compound, symmetry, case, method, result
HoGd₄Tl₃, I4/mcm, -, PBE+U, unit-cell edge length a 8.158 angstrom; c-axis lattice parameter 14.40 angstrom
Pb₂ScTaO₆ (lead scandium tantalate), P4/mmm, at 4 gigapascals, r2SCAN meta-GGA, unit-cell edge length a 4.029 angstrom; c-axis lattice parameter 8.130 angstrom; ρ 9.265 g cm⁻³; average nearest-neighbor distance 2.132 angstrom; smallest first-neighbour distance of lead 2.694 angstrom; longest Pb bond length in the first coordination shell 3.039 angstrom